Calculated properties

[PBEsol (partly with r2SCAN force constants) + T-matrix and Boltzmann transport] 3C-CSi (F-43m, no. 216), gold incorporated on the silicon sublattice, charge state 0, 3 unpaired spins, defect concentration 1e20 cm⁻³ (remark: the same calculation in r2SCAN missed its lab check; leaves out scattering by the defect's spin or reorientation; from a small supercell, whose images affect the defect strongly): mean phonon-defect scattering rate from the force-constant change alone (2 THz) = 0.083 ns⁻¹, mean phonon-defect scattering rate from the force-constant change alone (3 THz) = 0.49 ns⁻¹, mean phonon-defect scattering rate from the force-constant change alone (4 THz) = 2.0 ns⁻¹, mean phonon-defect scattering rate from the force-constant change alone (6 THz) = 41 ns⁻¹, mean phonon-defect scattering rate from the force-constant change alone (8 THz) = 120 ns⁻¹, mean phonon-defect scattering rate from the force-constant change alone (12 THz) = 86 ns⁻¹